Within HSE, an O vacancy with added 2 H near the interface of amorphous HfO2 on amorphous SiO2 (1.5 Å into the amorphous SiO2 from interface 1) (remark: one site in one model; not checked against measurements) is found to have a binding energy (positive if bound) relative to 2 separate atoms of interstitial H 4.0 Å into the amorphous SiO2 (Fermi level at mid-gap of amorphous HfO2) of 1.73 eV.